DFT results

When a substitutional Pt impurity at the Ba site in tetragonal barium titanium oxide [P4mm] is calculated with r2SCAN with HSE06 band edges (remark: the perfect host is probably unstable at 0 K; a further charge may be stable), the lowest stable charge is 0.00 e.

When Si in an interstitial position in MgZnSe2 [P-4m2] (alloy with ordered site occupancies) is calculated with DD-RSH-CAM (remark: a lower state may be missing; a further charge may be stable; this method missed its lab check), the lowest stable charge is -2 e.

When a substitutional vanadium impurity at the Al site in B3 aluminium phosphide is calculated with HSE06 hybrid DFT (remark: this method missed its lab check), the lowest stable charge is -1 e.

When Mn in an interstitial position in zinc-blende aluminum antimonide is calculated with HSE06 hybrid DFT (remark: a lower state may be missing; the guest may have taken a host atom's site; this method missed its lab check), the lowest stable charge is -1 e.

We ran HSE06 hybrid DFT on Cu in an interstitial position in orthorhombic antimony(III) selenide [Pnma] (remark: a lower state may be missing; this method missed its lab check) and found that its lowest stable charge is -1 e.

When Au on Mo's site in alpha-MoO3 [Pnma] is calculated with HSE06 hybrid DFT (remark: a charge may not be stable; the carriers may be the host's own; a further charge may be stable), the lowest stable charge is -5 e.

We ran r2SCAN with HSE06 band edges on Fe in an interstitial position in MgZn7Se8 [F-43m] (alloy with ordered site occupancies) (remark: a lower state may be missing; a further charge may be stable) and found that its lowest stable charge is 0.00 e.

When a substitutional Bi impurity at the Mo site in 3R-molybdenum(IV) sulfide is calculated with r2SCAN+rVV10 with HSE06 band edges (remark: a charge may not be stable; this method missed its lab check), the lowest stable charge is -2 e.

When a substitutional Pt impurity at the Ga site in zinc-blende gallium(III) phosphide is calculated with DD-RSH-CAM (remark: a charge may not be stable), the lowest stable charge is -3 e.

When interstitial Mg in GaAl7N8 [Cm] (an ordered alloy) is calculated with DD-RSH-CAM (remark: a lower state may be missing; a charge may not be stable; the carriers may be the host's own; a further charge may be stable; this method missed its lab check), the lowest stable charge is 0.00 e.

When a substitutional W impurity at the Pb site in galena (lead sulphide) [Fm-3m] is calculated with HSE06 hybrid DFT (remark: a further charge may be stable; this method missed its lab check), the lowest stable charge is 0.00 e.

We ran HSE06 hybrid DFT on Cl in an interstitial position in ferroelectric orthorhombic zirconium oxide (remark: a lower state may be missing; a charge may not be stable; a further charge may be stable; the carriers may be the host's own; this method missed its lab check) and found that its lowest stable charge is -4 e.